| Formula | Method | Remark | Electron barrier [eV] | Hole barrier [eV] | measured |
|---|---|---|---|---|---|
| film of NiSi(011) (Pnma) on Cu2HgSiS4(110) (Pmn21) | r2SCAN+rVV10 with HSE06 band edges | this method failed a lab check: a barrier's change between two metals on one substrate | 0.555 | 1.09 | - |
| Ni2Ge on Ge(111) | r2SCAN with HSE06 band edges | - | 0.527 | 0.126 | - |
| film of Zr(10-11) (P63/mmc) on KN3(001) (I4/mcm) | r2SCAN+rVV10 with HSE06 band edges | this method failed a lab check: a barrier's change between two metals on one substrate | 2.29 | 3.23 | - |
| film of Ag(110) (Fm-3m) on In2O3(110) (Ia-3) | r2SCAN+rVV10 with HSE06 band edges | this method failed a lab check: a barrier's change between two metals on one substrate | -0.00415 | 2.61 | Ag on In2O3: Schottky barrier for electrons = 0.22 eV (single crystal, melt-grown, cleaved in ultrahigh vacuum) |